Na6S2Se in I4/mmm, #139 by PET-OMat-S (machine-learned potential) -> lowest zone-center optical phonon frequency (negative if imaginary) 74.24 cm-1
Pd2Te2IBr3 in Pm, #6 by rev-vdW-DF2 (remark: doubtful: the gap is so narrow that the bands may be crossed or inverted) -> theoretical minimum direct band gap 0.639 eV
BaSr8As6 in R-3, #148 by DFT (PBEsol) -> harmonic mean of the directional hole effective masses 0.261 mₑ, Hill shear modulus 16.99 GPa, Hill-averaged Young's modulus 43.77 GPa, elastic stiffness c11 67.72 GPa, elastic stiffness c12 30.02 GPa
SrGaAlS4 in P4/nbm, #125 by r2SCAN meta-GGA -> average electron effective mass 0.40 mₑ